DFT results

GGA-PBEsol run on In5NP3As in R3m finished: lowest optical phonon at the zone centre (negative if imaginary) = 32.78 cm⁻¹